DFT results

1. TiNb14In [P4/mmm]: r2SCAN meta-GGA shear modulus μ 38.8 GPa, tensile modulus 108 GPa, lateral contraction ratio ν 0.39, calculated density 8.36 g/cm3, bulk modulus (K) 165 GPa, universal anisotropy index A^U 0.46
2. Ba$_2$InMoO$_6$ [I4/mmm, #139]: r²SCAN+U shear modulus μ 81.7 GPa, tensile modulus 208 GPa, lateral contraction ratio ν 0.28, calculated density 6.82 g/cm3, bulk modulus (K) 155 GPa, universal anisotropy index A^U 0.05
3. Ba$_2$AuSn [P4/mmm, #123]: r2SCAN meta-GGA shear modulus μ 16.8 GPa, tensile modulus 42.9 GPa, lateral contraction ratio ν 0.28, calculated density 7.06 g/cm3, bulk modulus (K) 31.6 GPa, universal anisotropy index A^U 0.17
4. LaAcO2Te [I4mm]: r2SCAN meta-GGA shear modulus μ 33.7 GPa, tensile modulus 86.9 GPa, lateral contraction ratio ν 0.29, calculated density 7.40 g/cm3, bulk modulus (K) 67.4 GPa, universal anisotropy index A^U 1.0
5. YCo$_2$Ni [R$\bar{3}$m, #166]: r2SCAN meta-GGA shear modulus μ 49.8 GPa, tensile modulus 133 GPa, lateral contraction ratio ν 0.33, calculated density 7.65 g/cm3, bulk modulus (K) 130 GPa, universal anisotropy index A^U 0.40
6. ordered Mg$_{0.5}$Cd$_{0.5}$S [C2/m, #12]: r2SCAN meta-GGA shear modulus μ 45.4 GPa, tensile modulus 115 GPa, lateral contraction ratio ν 0.26, calculated density 4.38 g/cm3, bulk modulus (K) 80.6 GPa, universal anisotropy index A^U 0.00
7. MgSiF$_6$ [R$\bar{3}$, #148]: r2SCAN meta-GGA shear modulus μ 44.7 GPa, tensile modulus 91.9 GPa, lateral contraction ratio ν 0.03, calculated density 3.08 g/cm3, bulk modulus (K) 27.3 GPa, universal anisotropy index A^U 2.5
8. Mg$_4$RhIrGe$_2$ [P$\bar{6}$m2, #187]: r2SCAN meta-GGA shear modulus μ 60.6 GPa, tensile modulus 152 GPa, lateral contraction ratio ν 0.26, calculated density 6.45 g/cm3, bulk modulus (K) 97.3 GPa, universal anisotropy index A^U 0.28
9. Sc2Rh4Ir2C [I4/mmm]: r2SCAN meta-GGA shear modulus μ 119 GPa, tensile modulus 307 GPa, lateral contraction ratio ν 0.29, calculated density 11.9 g/cm3, bulk modulus (K) 241 GPa, universal anisotropy index A^U 0.15
10. HoAu3Al7 [R-3c]: r2SCAN meta-GGA shear modulus μ 69.6 GPa, tensile modulus 174 GPa, lateral contraction ratio ν 0.25, calculated density 8.03 g/cm3, bulk modulus (K) 114 GPa, universal anisotropy index A^U 0.22
11. V$_7$Au [I4/mmm, #139]: r2SCAN meta-GGA shear modulus μ 70.1 GPa, tensile modulus 186 GPa, lateral contraction ratio ν 0.32, calculated density 8.42 g/cm3, bulk modulus (K) 176 GPa, universal anisotropy index A^U 0.11
12. NaAlSi [P4/nmm]: r2SCAN meta-GGA shear modulus μ 27.9 GPa, tensile modulus 69.2 GPa, lateral contraction ratio ν 0.24, calculated density 2.10 g/cm3, bulk modulus (K) 43.3 GPa, universal anisotropy index A^U 0.22